Calculated properties

cubic ordered Si₀.₃₇₅Ge₀.₆₂₅ [P4̄3m] by GGA-PBE => E_f 0.02 eV atom⁻¹
monoclinic ordered MgSn₀.₅Si₀.₅N₂ [C2], Ga atom occupying a Si lattice site, 1 of 4 replaced by GGA-PBE (remark: doubtful: it includes the strain energy of another functional's geometry) => ΔE_sub 3.76 eV
β-FeB(001) surface [Pnma], 6.0 Å thick film by DFT-LDA => work function 5.06 eV; vs experiment: FeB (Pnma): work function = 3.6 eV
trigonal ordered CdS₀.₅Se₀.₅(112̄0) surface [P3m1], 4.3 Å thick film by GGA-PBE => electron affinity (EA) 3.80 eV